DFT results

## orthorhombic Hf4CN (100) surface (space group Cmmm, orthorhombic), film 7.6 angstroms in thickness
SevenNet-0 (machine-learned potential) results
specific surface energy: 1.89 J m⁻²

## hexagonal ZrN (zirconium(III) nitride) (space group P6_3/mmc, hexagonal), (10-10) face, film 5.5 angstroms in thickness
LDA results
avg. NN distance rNN: 2.169 Å
film thickness (nucleus to nucleus): 4.022 Å
separation of the closest pair of atoms: 2.150 Å

## monoclinic AgAuNi2 (space group C2/m, monoclinic)
EAM (force field) results
mean atomic volume: 14.4 A^3/atom

## tetragonal tin(II) oxide, sheet, 1-layer slab
PBE+D3(BJ) results
electron affinity: 2.37 eV
measured: SnO (P4/nmm): electron affinity 3.8 eV (printed film about 4 nm thick, UPS)

## rhombohedral ordered AlP0.5Sb0.5 (11-20) surface (space group R3m, rhombohedral), film 8.2 angstroms in thickness
WC results
calculated lowest direct band-gap energy E_dir: 1.145 eV

## orthorhombic TiO2 (titanium(IV) oxide) (space group Pnma, orthorhombic), (010) face, film 7.5 angstroms in thickness
HSE06 results
calculated VBM–CBM gap: 4.80 eV
measured: bulk TiO2 (tetragonal): band gap 3.05 eV

## CdInAlO4 (space group R3m), (11-20) surface, 6.7 Å film
PBE results
specific surface energy: 0.74 J m⁻²

## ZnSiCS (space group R3m)
PBEsol results
C13: 64.45 GPa
C33: 313.9 GPa
C44: 65.79 GPa